Simulation summary

- GaP, sheet: GFN1-xTB (tight binding) lowest optical phonon frequency at Γ (imaginary shown as negative) -62.38 cm^-1
- PbLi2GeSe4 in I-4, no. 82: PET-MAD-S 1.6 (machine-learned potential) lowest optical phonon frequency at Γ (imaginary shown as negative) 36.32 cm^-1
- NiRu5Ge3Si3 in Imm2, no. 44: SevenNet-l3i5 (machine-learned potential) lowest optical phonon frequency at Γ (imaginary shown as negative) 59.12 cm^-1
- Sn2CdZnO6 in R3, no. 146: MACE-MPA-0 (machine-learned potential) lowest optical phonon frequency at Γ (imaginary shown as negative) 101.2 cm^-1
- 1H-AlCaSi: PBE+rVV10L lowest optical phonon frequency at Γ (imaginary shown as negative) 103.0 cm^-1
- SnRu2CaO6 in R32, no. 155: MACE-MPA-0 (machine-learned potential) lowest optical phonon frequency at Γ (imaginary shown as negative) -175.9 cm^-1
- ScPbPBr2 in P-6m2, at 1.5 GPa: r2SCAN+rVV10 lowest optical phonon frequency at Γ (imaginary shown as negative) -105.8 cm^-1
- Ni3TaGeSi3 in Pm, no. 6: MACE-MPA-0 (machine-learned potential) (remark: doubtful: it relaxed to a cell whose proportions differ from the given one's by over 8%) lowest optical phonon frequency at Γ (imaginary shown as negative) 94.00 cm^-1